Computed values

Compound & System & Method & Remark & log10(R_W(110)/R_SiO₂) for uptake at 150 °C & log10(R_W(110)/R_SiO₂) for uptake at 250 °C \\
\hline
pair of bare W(110) and, as its reference, amorphous SiO₂ with 4.1 OH/nm² & initial uptake of triethylaluminium after the inhibitor (dimethylamino)trimethylsilane (100 Pa; a full layer wherever it stays), p_precursor = 10 Pa & transition-state theory on r2SCAN+rVV10 (no better than guessing on published processes) & this method missed its lab check on sticking probabilities; first steps on ideal surfaces, not a film's selectivity; one patch of a glass that a learned potential made; the slab has a lower form; this approach missed its lab check on selectivity; uptake on SiO2 may be too high; uptake on W(110) is rough & 13.2 & 10.8 \\